Rb$_3$CrS$_4$ (space group I$\bar{4}$3m), lattice fixed to that of Rb$_3$CrSe$_4$
functional: N12
net spin moment: 0.12 μ_B/atom

Fe$_2$Co$_5$Zn (space group I4/mmm)
functional: optPBE-vdW
net spin moment: 1.63 μ_B/atom